{"compound": "amorphous SiO2 film surface with an areal OH density of 4.1/nm²", "system": "reaction O-H* + Mo(PhEt)2 → O-Mo(PhEt)(PhEt·H)* (Mo(PhEt)2 = bis(ethylbenzene)molybdenum) at a full inhibitor layer of (dimethylamino)trimethylsilane (bound by SiMe3(NMe2) + H* → SiC3H9* + C2H7N; 2.8 per nm²), surface cell area 1.45 nm²", "method": "r²SCAN+rVV10", "remark": "a spectator ligand has slipped on or left its metal; an unconfirmed saddle; one patch of a glass that a learned potential made; the slab has a lower form", "length of the reacting H–C bond in the transition-state structure [angstrom]": 1.74, "length of the reacting Mo–O bond in the transition-state structure [angstrom]": 2.42, "length of the reacting O–H bond in the transition-state structure [angstrom]": 1.50, "length of the reacting Mo–C bond in the transition-state structure [angstrom]": 2.20}